Computed values

According to PBE, the (100) surface plane of Sn6Ge3PbSi2 [C2] (film thickness 13.3 Å) has an average distance from each atom to its closest neighbor of 2.683 angstrom, an extent of the slab's atomic coordinates along the surface normal of 11.94 angstrom and a minimum atomic pair distance r_min of 2.631 angstrom.
At the PBEsol level, the (10-10) surface plane of wurtzite zinc monosulfide [P6_3mc] (film thickness 9.8 Å) shows an average distance from each atom to its closest neighbor of 2.265 angstrom, an extent of the slab's atomic coordinates along the surface normal of 7.997 angstrom and a minimum atomic pair distance r_min of 2.199 angstrom.
According to PBEsol, the (11-20) surface of PbCdTe2 [R-3m] (4.4 Å film) has an average distance from each atom to its closest neighbor of 2.834 angstrom, an extent of the slab's atomic coordinates along the surface normal of 2.465 angstrom and a minimum atomic pair distance r_min of 2.788 angstrom.
At the PBEsol level, the (100) surface of HfPtGe2 [Pmn21] (7.6 Å film) shows an average distance from each atom to its closest neighbor of 2.595 angstrom, an extent of the slab's atomic coordinates along the surface normal of 6.090 angstrom and a minimum atomic pair distance r_min of 2.419 angstrom.